gaseous MoCp2Br, name: bromobis(cyclopentadienyl)molybdenum by G0W0@ωB97X-D3(BJ)//ωB97X-D3(BJ) (remark: not checked against measurements) → negative of the energy of occupied level 7 relative to vacuum, counted from the highest, degenerate levels grouped 9.8 eV, negative of the energy of occupied level 8 relative to vacuum, counted from the highest, degenerate levels grouped 10.1 eV, negative of the energy of occupied level 9 relative to vacuum, counted from the highest, degenerate levels grouped 10.2 eV, negative of the energy of occupied level 10 relative to vacuum, counted from the highest, degenerate levels grouped 10.3 eV, negative of the energy of occupied level 11 relative to vacuum, counted from the highest, degenerate levels grouped 12.7 eV, negative of the energy of occupied level 12 relative to vacuum, counted from the highest, degenerate levels grouped 13.4 eV
gaseous Si(nPr), name: propylsilicon by G0W0@ωB97X-D3(BJ)//ωB97X-D3(BJ) (remark: not checked against measurements) → negative of the energy of occupied level 7 relative to vacuum, counted from the highest, degenerate levels grouped 14.1 eV, negative of the energy of occupied level 8 relative to vacuum, counted from the highest, degenerate levels grouped 14.6 eV, negative of the energy of occupied level 9 relative to vacuum, counted from the highest, degenerate levels grouped 15.5 eV, negative of the energy of occupied level 10 relative to vacuum, counted from the highest, degenerate levels grouped 16.1 eV, negative of the energy of occupied level 11 relative to vacuum, counted from the highest, degenerate levels grouped 19.8 eV, negative of the energy of occupied level 12 relative to vacuum, counted from the highest, degenerate levels grouped 22.3 eV
gaseous Se(NCO)2, name: bis(isocyanato)selenium by G0W0@ωB97X-D3(BJ)//ωB97X-D3(BJ) → negative of the energy of occupied level 7 relative to vacuum, counted from the highest, degenerate levels grouped 16.5 eV, negative of the energy of occupied level 8 relative to vacuum, counted from the highest, degenerate levels grouped 16.8 eV, negative of the energy of occupied level 9 relative to vacuum, counted from the highest, degenerate levels grouped 17.7 eV, negative of the energy of occupied level 10 relative to vacuum, counted from the highest, degenerate levels grouped 18.2 eV, negative of the energy of occupied level 11 relative to vacuum, counted from the highest, degenerate levels grouped 18.9 eV
gaseous Ir(C2H4)(CO), name: carbonyl(ethylene)iridium by G0W0@ωB97X-D3(BJ)//ωB97X-D3(BJ) (remark: not checked against measurements) → negative of the energy of occupied level 7 relative to vacuum, counted from the highest, degenerate levels grouped 9.5 eV, negative of the energy of occupied level 8 relative to vacuum, counted from the highest, degenerate levels grouped 11.6 eV, negative of the energy of occupied level 9 relative to vacuum, counted from the highest, degenerate levels grouped 13.6 eV, negative of the energy of occupied level 10 relative to vacuum, counted from the highest, degenerate levels grouped 15.1 eV, negative of the energy of occupied level 11 relative to vacuum, counted from the highest, degenerate levels grouped 15.5 eV, negative of the energy of occupied level 12 relative to vacuum, counted from the highest, degenerate levels grouped 16.1 eV
gaseous Cr(CO)5(PH3), name: pentacarbonyl(phosphine)chromium by G0W0@ωB97X-D3(BJ)//ωB97X-D3(BJ) (remark: not checked against measurements) → negative of the energy of occupied level 7 relative to vacuum, counted from the highest, degenerate levels grouped 14.7 eV, negative of the energy of occupied level 8 relative to vacuum, counted from the highest, degenerate levels grouped 15.3 eV, negative of the energy of occupied level 9 relative to vacuum, counted from the highest, degenerate levels grouped 15.8 eV, negative of the energy of occupied level 10 relative to vacuum, counted from the highest, degenerate levels grouped 16.5 eV, negative of the energy of occupied level 11 relative to vacuum, counted from the highest, degenerate levels grouped 18.6 eV, negative of the energy of occupied level 12 relative to vacuum, counted from the highest, degenerate levels grouped 19.3 eV
gaseous MoCl(NCMe)2, name: bis(acetonitrile)chloromolybdenum by G0W0@ωB97X-D3(BJ)//ωB97X-D3(BJ) (remark: not checked against measurements) → negative of the energy of occupied level 7 relative to vacuum, counted from the highest, degenerate levels grouped 11.9 eV, negative of the energy of occupied level 8 relative to vacuum, counted from the highest, degenerate levels grouped 12.0 eV, negative of the energy of occupied level 9 relative to vacuum, counted from the highest, degenerate levels grouped 12.1 eV, negative of the energy of occupied level 10 relative to vacuum, counted from the highest, degenerate levels grouped 12.9 eV, negative of the energy of occupied level 11 relative to vacuum, counted from the highest, degenerate levels grouped 13.4 eV, negative of the energy of occupied level 12 relative to vacuum, counted from the highest, degenerate levels grouped 13.9 eV
gaseous SiF3(dmp), name: (3-dimethylaminopropyl)trifluorosilane by G0W0@ωB97X-D3(BJ)//ωB97X-D3(BJ) → negative of the energy of occupied level 7 relative to vacuum, counted from the highest, degenerate levels grouped 13.7 eV, negative of the energy of occupied level 8 relative to vacuum, counted from the highest, degenerate levels grouped 13.9 eV, negative of the energy of occupied level 9 relative to vacuum, counted from the highest, degenerate levels grouped 14.0 eV, negative of the energy of occupied level 10 relative to vacuum, counted from the highest, degenerate levels grouped 14.7 eV, negative of the energy of occupied level 11 relative to vacuum, counted from the highest, degenerate levels grouped 15.0 eV, negative of the energy of occupied level 12 relative to vacuum, counted from the highest, degenerate levels grouped 15.1 eV
gaseous GaMePh, name: methyl(phenyl)gallium by G0W0@ωB97X-D3(BJ)//ωB97X-D3(BJ) (remark: not checked against measurements) → negative of the energy of occupied level 7 relative to vacuum, counted from the highest, degenerate levels grouped 12.5 eV, negative of the energy of occupied level 8 relative to vacuum, counted from the highest, degenerate levels grouped 12.7 eV, negative of the energy of occupied level 9 relative to vacuum, counted from the highest, degenerate levels grouped 13.9 eV, negative of the energy of occupied level 10 relative to vacuum, counted from the highest, degenerate levels grouped 14.3 eV, negative of the energy of occupied level 11 relative to vacuum, counted from the highest, degenerate levels grouped 14.8 eV, negative of the energy of occupied level 12 relative to vacuum, counted from the highest, degenerate levels grouped 15.4 eV
gaseous TiCl3(OtBu), name: (tert-butoxo)trichlorotitanium by G0W0@ωB97X-D3(BJ)//ωB97X-D3(BJ) (remark: not checked against measurements) → negative of the energy of occupied level 7 relative to vacuum, counted from the highest, degenerate levels grouped 13.3 eV, negative of the energy of occupied level 8 relative to vacuum, counted from the highest, degenerate levels grouped 13.5 eV, negative of the energy of occupied level 9 relative to vacuum, counted from the highest, degenerate levels grouped 13.8 eV, negative of the energy of occupied level 10 relative to vacuum, counted from the highest, degenerate levels grouped 14.2 eV, negative of the energy of occupied level 11 relative to vacuum, counted from the highest, degenerate levels grouped 14.8 eV, negative of the energy of occupied level 12 relative to vacuum, counted from the highest, degenerate levels grouped 16.2 eV
gaseous SiH3(NEtMe), name: (ethylmethylamino)silane by G0W0@ωB97X-D3(BJ)//ωB97X-D3(BJ) → negative of the energy of occupied level 7 relative to vacuum, counted from the highest, degenerate levels grouped 15.1 eV, negative of the energy of occupied level 8 relative to vacuum, counted from the highest, degenerate levels grouped 15.9 eV, negative of the energy of occupied level 9 relative to vacuum, counted from the highest, degenerate levels grouped 16.0 eV, negative of the energy of occupied level 10 relative to vacuum, counted from the highest, degenerate levels grouped 17.9 eV
gaseous Hf(MeCp)Me(OMe), name: methoxo(methyl)(methylcyclopentadienyl)hafnium by G0W0@ωB97X-D3(BJ)//ωB97X-D3(BJ) (remark: not checked against measurements) → negative of the energy of occupied level 7 relative to vacuum, counted from the highest, degenerate levels grouped 12.9 eV, negative of the energy of occupied level 8 relative to vacuum, counted from the highest, degenerate levels grouped 12.9 eV, negative of the energy of occupied level 9 relative to vacuum, counted from the highest, degenerate levels grouped 13.1 eV, negative of the energy of occupied level 10 relative to vacuum, counted from the highest, degenerate levels grouped 13.6 eV, negative of the energy of occupied level 11 relative to vacuum, counted from the highest, degenerate levels grouped 14.6 eV, negative of the energy of occupied level 12 relative to vacuum, counted from the highest, degenerate levels grouped 15.3 eV
gaseous IrO3, name: iridium trioxide by G0W0@ωB97X-D3(BJ)//ωB97X-D3(BJ) (remark: not checked against measurements) → negative of the energy of occupied level 7 relative to vacuum, counted from the highest, degenerate levels grouped 13.7 eV, negative of the energy of occupied level 8 relative to vacuum, counted from the highest, degenerate levels grouped 14.8 eV, negative of the energy of occupied level 9 relative to vacuum, counted from the highest, degenerate levels grouped 15.9 eV, negative of the energy of occupied level 10 relative to vacuum, counted from the highest, degenerate levels grouped 16.2 eV, negative of the energy of occupied level 11 relative to vacuum, counted from the highest, degenerate levels grouped 16.3 eV, negative of the energy of occupied level 12 relative to vacuum, counted from the highest, degenerate levels grouped 16.4 eV
gaseous RhClBr2, name: dibromochlororhodium by G0W0@ωB97X-D3(BJ)//ωB97X-D3(BJ) (remark: not checked against measurements; a ground state's spin is unsure) → negative of the energy of occupied level 7 relative to vacuum, counted from the highest, degenerate levels grouped 13.1 eV, negative of the energy of occupied level 8 relative to vacuum, counted from the highest, degenerate levels grouped 13.2 eV, negative of the energy of occupied level 9 relative to vacuum, counted from the highest, degenerate levels grouped 13.5 eV, negative of the energy of occupied level 10 relative to vacuum, counted from the highest, degenerate levels grouped 13.8 eV, negative of the energy of occupied level 11 relative to vacuum, counted from the highest, degenerate levels grouped 24.2 eV, negative of the energy of occupied level 12 relative to vacuum, counted from the highest, degenerate levels grouped 24.9 eV
gaseous Sn(SH), name: (sulfanyl)tin by G0W0@ωB97X-D3(BJ)//ωB97X-D3(BJ) (remark: not checked against measurements) → negative of the energy of occupied level 7 relative to vacuum, counted from the highest, degenerate levels grouped 15.1 eV, negative of the energy of occupied level 8 relative to vacuum, counted from the highest, degenerate levels grouped 22.1 eV
gaseous SeI2, name: selenium diiodide by G0W0@ωB97X-D3(BJ)//ωB97X-D3(BJ) → negative of the energy of occupied level 7 relative to vacuum, counted from the highest, degenerate levels grouped 19.7 eV
gaseous Nb(NtBu)Br3, name: tribromo(tert-butylimido)niobium by G0W0@ωB97X-D3(BJ)//ωB97X-D3(BJ) (remark: not checked against measurements) → negative of the energy of occupied level 7 relative to vacuum, counted from the highest, degenerate levels grouped 12.5 eV, negative of the energy of occupied level 8 relative to vacuum, counted from the highest, degenerate levels grouped 12.8 eV, negative of the energy of occupied level 9 relative to vacuum, counted from the highest, degenerate levels grouped 13.2 eV, negative of the energy of occupied level 10 relative to vacuum, counted from the highest, degenerate levels grouped 13.6 eV, negative of the energy of occupied level 11 relative to vacuum, counted from the highest, degenerate levels grouped 14.4 eV, negative of the energy of occupied level 12 relative to vacuum, counted from the highest, degenerate levels grouped 15.7 eV
gaseous HfCp(OMe), name: (cyclopentadienyl)(methoxo)hafnium by G0W0@ωB97X-D3(BJ)//ωB97X-D3(BJ) (remark: not checked against measurements; spin-contaminated) → negative of the energy of occupied level 7 relative to vacuum, counted from the highest, degenerate levels grouped 15.3 eV, negative of the energy of occupied level 8 relative to vacuum, counted from the highest, degenerate levels grouped 17.6 eV, negative of the energy of occupied level 9 relative to vacuum, counted from the highest, degenerate levels grouped 18.1 eV, negative of the energy of occupied level 10 relative to vacuum, counted from the highest, degenerate levels grouped 21.7 eV, negative of the energy of occupied level 11 relative to vacuum, counted from the highest, degenerate levels grouped 22.6 eV, negative of the energy of occupied level 12 relative to vacuum, counted from the highest, degenerate levels grouped 27.0 eV
gaseous MoF5(NHMe), name: pentafluoro(methylamido)molybdenum by G0W0@ωB97X-D3(BJ)//ωB97X-D3(BJ) (remark: not checked against measurements) → negative of the energy of occupied level 7 relative to vacuum, counted from the highest, degenerate levels grouped 15.6 eV, negative of the energy of occupied level 8 relative to vacuum, counted from the highest, degenerate levels grouped 15.7 eV, negative of the energy of occupied level 9 relative to vacuum, counted from the highest, degenerate levels grouped 16.1 eV, negative of the energy of occupied level 10 relative to vacuum, counted from the highest, degenerate levels grouped 16.1 eV, negative of the energy of occupied level 11 relative to vacuum, counted from the highest, degenerate levels grouped 16.2 eV, negative of the energy of occupied level 12 relative to vacuum, counted from the highest, degenerate levels grouped 16.8 eV
gaseous Si(iPr)F3, name: trifluoro(isopropyl)silane by G0W0@ωB97X-D3(BJ)//ωB97X-D3(BJ) → negative of the energy of occupied level 7 relative to vacuum, counted from the highest, degenerate levels grouped 15.9 eV, negative of the energy of occupied level 8 relative to vacuum, counted from the highest, degenerate levels grouped 16.4 eV, negative of the energy of occupied level 9 relative to vacuum, counted from the highest, degenerate levels grouped 16.5 eV, negative of the energy of occupied level 10 relative to vacuum, counted from the highest, degenerate levels grouped 16.6 eV, negative of the energy of occupied level 11 relative to vacuum, counted from the highest, degenerate levels grouped 17.4 eV, negative of the energy of occupied level 12 relative to vacuum, counted from the highest, degenerate levels grouped 18.1 eV
gaseous ZrCp2Me, name: bis(cyclopentadienyl)(methyl)zirconium by G0W0@ωB97X-D3(BJ)//ωB97X-D3(BJ) (remark: not checked against measurements) → negative of the energy of occupied level 7 relative to vacuum, counted from the highest, degenerate levels grouped 13.0 eV, negative of the energy of occupied level 8 relative to vacuum, counted from the highest, degenerate levels grouped 13.6 eV, negative of the energy of occupied level 9 relative to vacuum, counted from the highest, degenerate levels grouped 13.8 eV, negative of the energy of occupied level 10 relative to vacuum, counted from the highest, degenerate levels grouped 17.5 eV, negative of the energy of occupied level 11 relative to vacuum, counted from the highest, degenerate levels grouped 18.0 eV, negative of the energy of occupied level 12 relative to vacuum, counted from the highest, degenerate levels grouped 20.4 eV
gaseous Rh(MeCp)(CO)2, name: dicarbonyl(methylcyclopentadienyl)rhodium by G0W0@ωB97X-D3(BJ)//ωB97X-D3(BJ) (remark: not checked against measurements) → negative of the energy of occupied level 7 relative to vacuum, counted from the highest, degenerate levels grouped 13.0 eV, negative of the energy of occupied level 8 relative to vacuum, counted from the highest, degenerate levels grouped 13.2 eV, negative of the energy of occupied level 9 relative to vacuum, counted from the highest, degenerate levels grouped 13.7 eV, negative of the energy of occupied level 10 relative to vacuum, counted from the highest, degenerate levels grouped 14.3 eV, negative of the energy of occupied level 11 relative to vacuum, counted from the highest, degenerate levels grouped 14.8 eV, negative of the energy of occupied level 12 relative to vacuum, counted from the highest, degenerate levels grouped 15.4 eV
gaseous NiOBr, name: bromooxonickel by G0W0@ωB97X-D3(BJ)//ωB97X-D3(BJ) (remark: not checked against measurements) → negative of the energy of occupied level 7 relative to vacuum, counted from the highest, degenerate levels grouped 12.1 eV, negative of the energy of occupied level 8 relative to vacuum, counted from the highest, degenerate levels grouped 12.6 eV, negative of the energy of occupied level 9 relative to vacuum, counted from the highest, degenerate levels grouped 12.8 eV, negative of the energy of occupied level 10 relative to vacuum, counted from the highest, degenerate levels grouped 13.0 eV, negative of the energy of occupied level 11 relative to vacuum, counted from the highest, degenerate levels grouped 13.2 eV, negative of the energy of occupied level 12 relative to vacuum, counted from the highest, degenerate levels grouped 13.5 eV
gaseous Y(iPr)Cl2, name: dichloro(isopropyl)yttrium by G0W0@ωB97X-D3(BJ)//ωB97X-D3(BJ) (remark: not checked against measurements) → negative of the energy of occupied level 7 relative to vacuum, counted from the highest, degenerate levels grouped 13.0 eV, negative of the energy of occupied level 8 relative to vacuum, counted from the highest, degenerate levels grouped 14.6 eV, negative of the energy of occupied level 9 relative to vacuum, counted from the highest, degenerate levels grouped 14.9 eV, negative of the energy of occupied level 10 relative to vacuum, counted from the highest, degenerate levels grouped 15.6 eV, negative of the energy of occupied level 11 relative to vacuum, counted from the highest, degenerate levels grouped 16.1 eV, negative of the energy of occupied level 12 relative to vacuum, counted from the highest, degenerate levels grouped 19.3 eV
gaseous Mo(NtBu)H2, name: (tert-butylimido)dihydridomolybdenum by G0W0@ωB97X-D3(BJ)//ωB97X-D3(BJ) (remark: not checked against measurements) → negative of the energy of occupied level 7 relative to vacuum, counted from the highest, degenerate levels grouped 11.3 eV, negative of the energy of occupied level 8 relative to vacuum, counted from the highest, degenerate levels grouped 11.5 eV, negative of the energy of occupied level 9 relative to vacuum, counted from the highest, degenerate levels grouped 12.7 eV, negative of the energy of occupied level 10 relative to vacuum, counted from the highest, degenerate levels grouped 13.1 eV, negative of the energy of occupied level 11 relative to vacuum, counted from the highest, degenerate levels grouped 13.5 eV, negative of the energy of occupied level 12 relative to vacuum, counted from the highest, degenerate levels grouped 14.3 eV
gaseous IrH(PF3)2, name: hydridobis(trifluorophosphine)iridium by G0W0@ωB97X-D3(BJ)//ωB97X-D3(BJ) (remark: not checked against measurements) → negative of the energy of occupied level 7 relative to vacuum, counted from the highest, degenerate levels grouped 15.8 eV, negative of the energy of occupied level 8 relative to vacuum, counted from the highest, degenerate levels grouped 16.3 eV, negative of the energy of occupied level 9 relative to vacuum, counted from the highest, degenerate levels grouped 17.4 eV, negative of the energy of occupied level 10 relative to vacuum, counted from the highest, degenerate levels grouped 18.6 eV, negative of the energy of occupied level 11 relative to vacuum, counted from the highest, degenerate levels grouped 18.8 eV, negative of the energy of occupied level 12 relative to vacuum, counted from the highest, degenerate levels grouped 19.4 eV
gaseous TiCl3I, name: trichloroiodotitanium by G0W0@ωB97X-D3(BJ)//ωB97X-D3(BJ) (remark: not checked against measurements) → negative of the energy of occupied level 7 relative to vacuum, counted from the highest, degenerate levels grouped 13.9 eV, negative of the energy of occupied level 8 relative to vacuum, counted from the highest, degenerate levels grouped 21.3 eV, negative of the energy of occupied level 9 relative to vacuum, counted from the highest, degenerate levels grouped 25.0 eV, negative of the energy of occupied level 10 relative to vacuum, counted from the highest, degenerate levels grouped 25.4 eV
gaseous TiF2(NH2), name: amidodifluorotitanium by G0W0@ωB97X-D3(BJ)//ωB97X-D3(BJ) (remark: not checked against measurements) → negative of the energy of occupied level 7 relative to vacuum, counted from the highest, degenerate levels grouped 15.6 eV, negative of the energy of occupied level 8 relative to vacuum, counted from the highest, degenerate levels grouped 16.9 eV, negative of the energy of occupied level 9 relative to vacuum, counted from the highest, degenerate levels grouped 26.5 eV, negative of the energy of occupied level 10 relative to vacuum, counted from the highest, degenerate levels grouped 35.4 eV
gaseous AuF3, name: gold trifluoride by G0W0@ωB97X-D3(BJ)//ωB97X-D3(BJ) (remark: not checked against measurements) → negative of the energy of occupied level 7 relative to vacuum, counted from the highest, degenerate levels grouped 17.0 eV, negative of the energy of occupied level 8 relative to vacuum, counted from the highest, degenerate levels grouped 17.6 eV, negative of the energy of occupied level 9 relative to vacuum, counted from the highest, degenerate levels grouped 18.0 eV, negative of the energy of occupied level 10 relative to vacuum, counted from the highest, degenerate levels grouped 18.3 eV, negative of the energy of occupied level 11 relative to vacuum, counted from the highest, degenerate levels grouped 35.8 eV, negative of the energy of occupied level 12 relative to vacuum, counted from the highest, degenerate levels grouped 36.6 eV
gaseous Mo(NtBu)(NMe2)2, name: (tert-butylimido)bis(dimethylamido)molybdenum by G0W0@ωB97X-D3(BJ)//ωB97X-D3(BJ) (remark: not checked against measurements; a ground state's spin is unsure) → negative of the energy of occupied level 7 relative to vacuum, counted from the highest, degenerate levels grouped 12.1 eV, negative of the energy of occupied level 8 relative to vacuum, counted from the highest, degenerate levels grouped 12.1 eV, negative of the energy of occupied level 9 relative to vacuum, counted from the highest, degenerate levels grouped 12.4 eV, negative of the energy of occupied level 10 relative to vacuum, counted from the highest, degenerate levels grouped 12.9 eV, negative of the energy of occupied level 11 relative to vacuum, counted from the highest, degenerate levels grouped 13.0 eV, negative of the energy of occupied level 12 relative to vacuum, counted from the highest, degenerate levels grouped 13.3 eV
gaseous MoH(CO)2, name: dicarbonylhydridomolybdenum by G0W0@ωB97X-D3(BJ)//ωB97X-D3(BJ) (remark: not checked against measurements) → negative of the energy of occupied level 7 relative to vacuum, counted from the highest, degenerate levels grouped 15.0 eV, negative of the energy of occupied level 8 relative to vacuum, counted from the highest, degenerate levels grouped 15.5 eV, negative of the energy of occupied level 9 relative to vacuum, counted from the highest, degenerate levels grouped 17.8 eV, negative of the energy of occupied level 10 relative to vacuum, counted from the highest, degenerate levels grouped 18.3 eV, negative of the energy of occupied level 11 relative to vacuum, counted from the highest, degenerate levels grouped 33.5 eV
gaseous TiCl3(SMe), name: trichloro(methanethiolato)titanium by G0W0@ωB97X-D3(BJ)//ωB97X-D3(BJ) (remark: not checked against measurements) → negative of the energy of occupied level 7 relative to vacuum, counted from the highest, degenerate levels grouped 13.5 eV, negative of the energy of occupied level 8 relative to vacuum, counted from the highest, degenerate levels grouped 13.7 eV, negative of the energy of occupied level 9 relative to vacuum, counted from the highest, degenerate levels grouped 15.7 eV, negative of the energy of occupied level 10 relative to vacuum, counted from the highest, degenerate levels grouped 20.6 eV, negative of the energy of occupied level 11 relative to vacuum, counted from the highest, degenerate levels grouped 24.7 eV, negative of the energy of occupied level 12 relative to vacuum, counted from the highest, degenerate levels grouped 24.8 eV